Computed values

O-deficient antipolar orthorhombic (Pbca) HfO<sub>2</sub> with 3.12% of the O sites vacant, uncompensated, coherent with the polar phase's (111) plane at -2% biaxial strain, in its own energetically preferred orientation, Hf<sub>32</sub>O<sub>62</sub> simulation cell; HSE06 on r2SCAN+rVV10 geometries (remark: not checked against measurements); HOMO offset relative to the polar Pca2_1 film, with levels aligned at the anions -0.03 eV; conduction-band-minimum shift from the polar Pca21 film's value, anion-aligned 0.05 eV
GaAs (F-43m), Si on As's site at the Ga core of the 30° Shockley partial, Burgers vector 1/6⟨112⟩, line along ⟨110⟩, glide plane (111), core structure: glide set, with its core atoms paired along the line, one defect per 16.0 Å of line; r2SCAN meta-GGA; Si nearest-neighbour distance at the dislocation core (q = +1) 2.33 Å; q_Löwdin(Si) at the dislocation core, defect charge q = +1 -0.08 e; core-centre distance of the minimum-energy site, charge +1 2.1 Å; ΔV/V (Voronoi) of its most favorable site in the clean core (q = +1) 0.6 %
Al3Y (P63/mmc), Y vacancy; RPBE + defect scattering theory (remark: not checked against measurements); orientationally averaged specific residual resistivity (dilute limit) 30.3 μΩ cm per at.%
first intermediate in the aqueous cleavage of the Si-O bond of Si(OSiH3)(OH)F-OSiH3 (a cluster model of SiO2) by acid hydrolysis with H3O⁺, 3 further explicit waters, etchant at 1 mol/L, associative path; at this point: adduct; B3LYP-D4/C-PCM; d(Si–O) for the bond to the leaving group 1.642 Å
ZrSiO4 (I41/amd), As on O's site; DD-RSH-CAM (remark: an unsure finite-size correction; this method missed its lab check); (3+/5+) thermodynamic transition level above the valence band edge 3.57 eV; (3+/5+) thermodynamic transition level below the conduction band edge 4.41 eV
InSb (F-43m), S on Sb's site at the intrinsic stacking fault on (111), defect charge of +1; PBEsol on rescaled r2SCAN geometries (VASP) (remark: not checked against measurements; the reference site may not be converged; uncertain by about 0.005 eV from the potential step across the fault); dopant segregation energy at the site closest to the fault plane, taken from the side of the polar fault with the lower dopant energy, negative values meaning segregation is favored -0.019 eV
a-SiO<sub>2</sub> surface, OH coverage 4.1 nm⁻², etch step (*O)SiF3 + HF(g) → *OH + SiF4(g) (HF breaking the last Si-O back bond, with a neighbouring group of the surface as the proton's relay; once the site has reacted with 1 HF), four-coordinate silicon site, initial bond distances 1.56, 1.57 and 1.57 Å to fluorine and 1.59 Å to oxygen, 1.45 nm² cell; r2SCAN+rVV10 (remark: this method missed its lab check on barriers; a higher saddle may lie on the way; a lower path may exist; one patch of a glass that a learned potential made; one site of one small amorphous model; the saddle covers only a later part of the step; the saddle covers only part of the step; the surface is metastable, as it has a lower form); reverse barrier from the adsorbed products 1.89 eV
the reactant complex of the gas-phase protolysis IrCl3 + HI → IrCl2I + HCl, triplet; r2SCAN-D4//ωB97X-D3(BJ) (remark: not checked against measurements; strong spin-orbit coupling is left out); H − H(separated reactants) at 298 K -70.8 kJ mol⁻¹
clean Mo(110), reaction PhSH → S* + C6H5* + H* (in which further bonds part too; PhSH = benzenethiol), surface cell area 1.12 nm²; optB88-vdW//r2SCAN+rVV10 (remark: not checked against measurements; other bonds change too); adsorbed-product state energy with respect to the isolated reactants -5.65 eV
elementary step HCN* → CH* + N* on F-covered Ru(0001) with 7.9 preadsorbed F atoms per nm², supercell area of 1.02 nm²; rev-vdW-DF2 (remark: the layer rearranges into a higher form than its reference, and a lower one may exist; the barrier may be too low, as DFT didn't follow the whole path); TS C···N distance (bond cleavage) 1.87 Å; imaginary frequency of the transition state (magnitude, rigid slab) 315 cm⁻¹; net charge on the adsorbate at the saddle point (Bader partitioning) -0.90 e; zero-point energy correction to the forward activation energy -0.04 eV
adsorbate-free β-Si<sub>3</sub>N<sub>4</sub>(0001), O atom (bonded to H and C) of intact adsorbed acetic acid, 0.67 nm⁻² coverage; PBEsol ΔSCF on r2SCAN+rVV10 geometries (remark: its lab check passed, but had no case like this; the surface is metastable, as it has a lower form; at best metastable, as a reacted form is lower); E<sub>B</sub>(O 1s) (adsorbate-free surface E<sub>vac</sub> = 0, calibrated to one experimental line) 538.02 eV
indium zinc oxide (amorphous, 1 In per 2 Zn), O atom (bonded to 2 In and 2 Zn; 3.03 Å from the defect) at interstitial H (charge -1; as a hydroxyl; nearest metals Zn at 2.5 Å, Zn at 2.5 Å, In at 2.5 Å, Zn at 2.6 Å and Zn at 2.8 Å); r2SCAN meta-GGA (remark: not checked against measurements; a learned potential made the glass; metals trap two of the electrons, and in HSE06 such forms are almost never as stable as charge +1; without the cell's charged background, about 0.2 eV higher per unit of positive charge; with the core hole its sign may differ); O 1s binding energy shift without final-state effects, relative to the O average in the defect-free film -0.07 eV; initial-state O 1s core-level binding energy shift relative to the same atom in the defect-free structure -0.18 eV
gas-phase reaction Al(CH3CH(CH2)CH3)2(iPr-amd) → Al(CH3CH(CH2)CH3)2 + iPr-amd, iPr-amd: N,N'-diisopropylacetamidinate; a collision-limit estimate on ωB97M(2)//PBE0-D3(BJ) with Lindemann falloff (remark: not checked against measurements); log10 of the upper-bound first-order rate constant (s⁻¹) at 300 °C under 100 Pa of N<sub>2</sub> -25.8
indium zinc oxide (amorphous, 5 In per 1 Zn), O atom (bonded to 4 In; 3.76 Å from the defect) at an O vacancy holding one H (charge +1; as H on metal; the missing O was bonded to 1 In and 2 Zn; nearest metals In at 1.8 Å, Zn at 2.1 Å, Zn at 2.7 Å, In at 3.6 Å and In at 3.6 Å); HSE06 on r2SCAN geometries (remark: such values missed their lab check; a learned potential made the glass); ¹⁷O quadrupole coupling C_Q (eQV_zz/h) -2.23 MHz
Al<sub>2</sub>O<sub>3</sub> (amorphous, initially bare) after HF adsorption to a surface coverage of 14.4 per square nanometer, 1.11 nm² supercell; r2SCAN+rVV10 (remark: a rebuilt layer, which a real surface needn't reach; from a provisional projection; one patch of a glass that a learned potential made; the slab may be too thin); mean ICOHP of the intact Al–O back bonds before modification, for surface Al bonded to 1 F of the added atoms -5.67 eV; back-bond strength as mean ICOHP after modification, intact Al–O bonds of surface Al bonded to 1 added F -5.63 eV
amorphous InGaZnO4 (cooled at 270 K/ps), Ga atom (with a share of the trapped electrons; neighbours O at 1.90, 1.95 and 1.97 Å; nearest metal In at 2.76 Å; 1.08 Å from the defect) at an O vacancy (charge 0; the missing O was bonded to 2 In and 1 Ga; nearest metals Ga at 1.1 Å, In at 2.0 Å, In at 3.0 Å, Zn at 3.2 Å and In at 3.6 Å); LAK ΔSCF on r2SCAN geometries (remark: not checked against measurements; a learned potential made the glass; includes a lasting rearrangement of the glass); XPS chemical shift ΔE<sub>b</sub> of the Ga 2p level relative to its mean in the defect-free film -0.61 eV
dissociative attachment process e + WCl<sub>2</sub>Br → Br + WCl<sub>2</sub>⁻ in the gas phase; PBE0-D3(BJ)//ωB97X-D3(BJ) (remark: not checked against measurements; includes a large, rough spin-orbit shift; a ground state's spin is unsure); thermodynamic threshold (T = 0 K) 2.04 eV
NH<sub>3</sub>(ads) on HfN(100) with Hf/N termination; RPBE//rev-vdW-DF2 (remark: the same calculation in rev-vdW-DF2 missed its lab check; the program warned about an electronic state); adsorption energy, with more negative values meaning stronger binding -0.59 eV
Co (Fm-3m), O trapped at a vacancy, FM order, equilibrium vacancy population, H<sub>2</sub>O/H<sub>2</sub> mixture at 1 bar per gas, ignoring compound formation; PBEsol on rescaled RPBE geometries (remark: not checked against measurements); log₁₀ solubility of O (O/host atomic ratio) at 100 °C -41.6; log₁₀ solubility of O (O/host atomic ratio) at 400 °C -23.6; log₁₀ solubility of O (O/host atomic ratio) at 800 °C -15.0
HfZrO4 (Pc), vacancy of Hf, polar orthorhombic phase, Hf and Zr in alternate (001) planes, charge -1, spin 1/2, about C1 symmetry, nucleus: Zr with 7 O at 1.98 to 2.29 Å, 4.63 Å from the atom with the most spin; HSE06 hybrid DFT (remark: the state is in doubt); C<sub>Q</sub>(⁹¹Zr) 27.3 MHz; asymmetry parameter η 0.78; site spin magnetisation (Voronoi-cell integration) 0.000 electrons
gaseous BrNO, name: nitrosyl bromide; CCSD(T)//ωB97X-D3(BJ) (remark: not checked against measurements); vertical IP 10.59 eV; adiabatic ionization energy (AIE) 9.92 eV; vertical electron affinity (VEA) 1.23 eV; adiabatic electron affinity for forming the anion as weakly bound fragments 2.30 eV
second transition state in the aqueous cleavage of the B-N bond of B(OH)2-NHBH2 (a cluster model of boron nitride) by OH⁻, 3 further explicit waters, etchant at 1 mol/L, associative path; at this point: B-N breaks and H transfer; B3LYP-D4/C-PCM; d(B–N) for the bond to the leaving group 1.702 Å; imaginary-mode frequency ν<sub>i</sub> (magnitude) 608 cm⁻¹
disordered RuO2 layer on Ru(0001), with 3.8 OH per nm² (a model of ruthenium's native oxide) versus methylated amorphous SiO2 (a model of SiOCH), with 2.8 Si-CH3 and 1.4 OH per nm², initial uptake of tricarbonyl(trimethylenemethane)ruthenium after the inhibitor bis(dimethylamino)dimethylsilane (100 Pa; a full layer wherever it stays), precursor gas at 10 Pa; transition-state theory on optB88-vdW//r2SCAN+rVV10 (no better than guessing on published processes) (remark: r2SCAN+rVV10 missed its lab check on sticking probabilities; first steps on ideal surfaces, not a film's selectivity; one patch of a glass that a learned potential made; the limits are for a further step that takes 1 s or no time; the slab may have a lower form; this approach missed its lab check on selectivity; uptake on SiOCH may be too high; uptake on oxidised Ru is rough); lower-bound log₁₀ uptake-rate ratio, oxidised Ru/SiOCH, at 150 °C -3.6; lower-bound log₁₀ uptake-rate ratio, oxidised Ru/SiOCH, at 250 °C -3.1; lower-bound log₁₀ uptake-rate ratio, oxidised Ru/SiOCH, at 350 °C -2.7; upper limit of log10 of the uptake rate on oxidised Ru over that on SiOCH at 150 °C 2.5; upper limit of log10 of the uptake rate on oxidised Ru over that on SiOCH at 250 °C 1.9; upper limit of log10 of the uptake rate on oxidised Ru over that on SiOCH at 350 °C 1.5
CH<sub>3</sub> + O → CH<sub>2</sub> + OH reaction with all species adsorbed on Pt(111); harmonic transition-state theory on r2SCAN+rVV10//rev-vdW-DF2 (remark: the same calculation in rev-vdW-DF2 missed its lab check on barriers); log10 of the forward rate constant in s⁻¹ at 200 °C, per site at unit coverages -3.5; log10 of the forward rate constant in s⁻¹ at 300 °C, per site at unit coverages -0.7; log10 of the forward rate constant in s⁻¹ at 400 °C, per site at unit coverages 1.2; log10(k<sub>rev</sub>/s⁻¹) at 300 °C, per site at unit coverages 1.2
amorphous HfO2 with 6.7 OH per nm², tricarbonyl(trimethylenemethane)ruthenium adsorbed on a full inhibitor layer of 3-hexyne (bound by hexyne + H* → C6H11*; 2.5 per nm²), 1.19 nm² cell; transition-state theory on HSE06-D3(BJ)//r2SCAN+rVV10 (remark: not checked against measurements; one patch of a glass that a learned potential made; with estimated vibrations); Arrhenius activation energy of molecular desorption at 250 °C 0.49 eV; log10 of the rate constant for non-dissociative desorption in s⁻¹ at 150 °C 11.7; log10 of the rate constant for non-dissociative desorption in s⁻¹ at 250 °C 12.9
TaSi2 (P6222), jump of one host Ta atom into a neighboring Ta vacancy, 3.24 Å jump with fractional vector 0.5, 0, -0.33; DFT (PBEsol) (remark: not checked against measurements); forward hop barrier 5.56 eV
AlN (P63mc), wurtzite structure, under a constant hydrostatic pressure of 4 GPa, in tension along [0001], other stresses relaxed, stress and strain counted from the hydrostatic state; r2SCAN meta-GGA; ΔV/V<sub>0</sub> at 15% tensile strain 11.5 %; ΔV/V<sub>0</sub> at 17.5% tensile strain 14.1 %; ΔV/V<sub>0</sub> at 18.8% tensile strain 15.5 %; ΔV/V<sub>0</sub> at 20% tensile strain 16.9 %
clean C54 TiSi<sub>2</sub>(001) surface, O atom (bonded to Si and Ti of the surface) of reacted N2O (split into N2 (on Ti) and O (on Si and Ti)), 0.64 nm⁻² coverage; r2SCAN+rVV10 (remark: the thin slab distorts; the surface is metastable, as it has a lower form; other products may be lower); distance from adsorbate O to the bonded surface Si atom 1.67 Å; distance from adsorbate O to the bonded surface Ti atom 1.88 Å; z coordinate relative to the highest non-hydrogen atom of the slab without adsorbate 1.1 Å
zincblende BP, tin substitutional on boron (SnB), defect charge of +1; r2SCAN + T-matrix (remark: not checked against measurements); frequency of resonant phonon scattering 3.7 THz
gas-phase reaction Si(NMe2)4 → Si(NMe2)3 + NMe2; a collision-limit estimate on r2SCAN-D4//PBE0-D3(BJ) (remark: not checked against measurements); log10 of the upper limit to the high-pressure-limit rate constant (s⁻¹) at 200 °C -19.5; log10 of the upper limit to the high-pressure-limit rate constant (s⁻¹) at 300 °C -12.4; log10 of the upper limit to the high-pressure-limit rate constant (s⁻¹) at 400 °C -7.4
a single Zn adatom on Si(111), with one CH3 on each top Si atom; DFT (PBEsol) (remark: the same calculation in r2SCAN+rVV10 missed its lab check on metal adatoms); adsorption energy referenced to the isolated gas-phase atom (negative if bound) -0.041 eV
1T-CoTe<sub>2</sub>, structure optimized with r2SCAN; r2SCAN meta-GGA (remark: without dispersion, so weakly bound layers or chains may lie too far apart); resistivity–mean free path product for transport along a, constant-λ approximation 12.7 ×10⁻¹⁶ Ω m²; ρ₀λ product along c (constant mean free path approximation) 31.6 ×10⁻¹⁶ Ω m²; ρ<sub>0λ</sub> from the directionally averaged conductivity in the constant-mean-free-path approximation 15.9 ×10⁻¹⁶ Ω m²